First-principles data

Crystal; Symmetry; Case; Method; Remark; Result
Cl-terminated Si0.75Ge0.25(001)-(2×1), pseudomorphically strained to Si (−1.0%); -; reaction SiCl2(g) + Cl* → SiCl3* (insertion in a surface bond) at a surface Si atom, 2.36 nm² cell; transition-state theory on ωB97M-V//r2SCAN+rVV10 with a CCSD(T) cluster correction; "not checked against measurements; one random arrangement of the alloy"; "log10 of the rate of crossing the barrier in s⁻¹ (from the gas at 1 Torr, per free site, 400 °C) -1.2; log10 of the rate of crossing the barrier in s⁻¹ (from the gas at 1 Torr, per free site, 600 °C) -0.6; log10 of the rate of crossing the barrier in s⁻¹ (from the gas at 1 Torr, per free site, 800 °C) -0.2; log10 of the rate of crossing the barrier in s⁻¹ (from the gas at 1 Torr, per free site, 1000 °C) 0.1; log10 of the rate constant of crossing the barrier in s⁻¹ (from the adsorbed state, 400 °C) 7.7; log10 of the rate constant of crossing the barrier in s⁻¹ (from the adsorbed state, 600 °C) 8.5"
PtSi (platinum silicide); Pnma, #62; random vacancies on the Si sublattice, 3.0 per 100 lattice sites, or 6% of the Si sites; PBEsol; the perfect host distorts too; "typical distance from Si to the nearest Si 2.83 Å; typical distance from Si to the nearest Pt 2.41 Å; typical distance from Pt to the nearest Pt 2.83 Å"